monoclinic ScMg3Ag (No. 12) | r2SCAN | mean Bader basin volume (Sc) 22.5 Å³ | mean Bader basin volume (Mg) 15.1 Å³ | mean Bader basin volume (Ag) 38.6 Å³
hexagonal Sc3RhAl3Si2 (No. 189) | r2SCAN | colour CIELAB (L*) 75 | colour CIELAB (a*) 4 | colour CIELAB (b*) -2 | colour CIELAB (C*) 5
rhombohedral Ba3Au4 (No. 148) | r2SCAN | mean Bader basin volume (Ba) 26.9 Å³ | mean Bader basin volume (Au) 33.6 Å³
Rb2Cu2ScS4 (C2/m) | r2SCAN | width of hyperbolic range 0.79 eV | mean interband ε2 from 800 to 2500 nm 2.7
CuRuO3 (Im-3) | r2SCAN+U | unscreened plasma energy of free electrons 2.71 eV | lowest plasmon 1.11 eV | width of clear window above plasmon 0.00 eV | sunlight absorbed by an opaque piece 66 % | daylight through a 10 nm film 54 % | mean interband ε2 from 800 to 2500 nm 6.7
C4H8N2O2S (P-1) | r2SCAN+rVV10 | elastic constant (C44) 4.3 GPa | elastic constant (C55) 4.1 GPa | elastic constant (C66) 11.9 GPa | elastic constant (C14) -1.9 GPa | elastic constant (C15) 1.5 GPa | elastic constant (C16) 4.8 GPa
triclinic C14H18Cu2N2O14 (No. 2) | r2SCAN+rVV10 | elastic constant (C11) 78.8 GPa | elastic constant (C12) 32.8 GPa | elastic constant (C13) 27.3 GPa | elastic constant (C22) 32.7 GPa | elastic constant (C23) 24.7 GPa | elastic constant (C33) 36.0 GPa
tetragonal CrMnFeGa (No. 119) | r2SCAN | width of hyperbolic range 0.00 eV | mean interband ε2 from 800 to 2500 nm 31
monoclinic Cs3KTc2O8 (No. 12) | r2SCAN | hole mass (along b) 5.0 m_e | hole mass (at 2° from a) 9.0 m_e | hole mass (at 2° from the normal to the ab plane) 33 m_e
triclinic ZnGa2Te2Se2 (No. 1) | r2SCAN+rVV10 | electron density of states mass 0.25 m_e | effective density of conduction states at 300 K 3.2e+18 per cm³ | distance to the next conduction band 0.32 eV | hole mass 0.47 m_e | hole density of states mass 1.2 m_e | effective density of valence states at 300 K 3.3e+19 per cm³
trigonal SrIrIO6 (No. 149) | r2SCAN shifted to the HSE06 gap | theoretical onset above band gap 0.32 eV | onset of direct absorption at 10 per μm 2.63 eV | direct absorption at 589 nm 0.00 per μm | efficiency of an ideal solar cell 0.5 μm thick by direct absorption 9.2 %
tetragonal Ca2AgGa2 (No. 127) | r2SCAN | plasma frequency 3.57 eV | rms Fermi velocity 5.18 ×10⁵ m/s | resistivity times mean free path 21.6 ×10⁻¹⁶ Ω m² | lowest plasma frequency 3.56 eV | highest plasma frequency 3.60 eV | resistivity times mean free path along best axis 18.5 ×10⁻¹⁶ Ω m²